DFT results

crystal	symmetry	case	theory	remark	result
Mn-Sn compound Mn₃Sn	-	(0001)-oriented film, about 8 Å thick	PBE+D2	-	total magnetic moment per atom 1.63 μB/atom
iron silicide Fe₂Si	I4/mmm	-	GGA-PBEsol	-	cell volume per atom 10.4 Å3/atom
ordered InTe₀.₅Se₀.₅	R3m	-	r2SCAN+D3(BJ)	doubtful: it includes the strain energy of another functional's geometry	E_f -0.53 eV per atom
tungsten cobalt silicide WCoSi₄	P4/mmm	Al dopant on a Co site, 1 in 4	GGA-PBEsol	-	unit-cell edge length a 3.550 angstrom; unit-cell parameter c 6.848 angstrom; mean dopant-site bond length (CN = 8) 2.459 angstrom; ΔV/V (per-atom volumes) 3.558 %